Computed values

Task: estimate the r²SCAN-D4//ωB97X-D3(BJ) result for gaseous MgMe2 (name: dimethylmagnesium) (remark: not checked against measurements; the ion is at best metastable).
Answer: adiabatic electron affinity 0.18 eV and anion vertical detachment energy 0.52 eV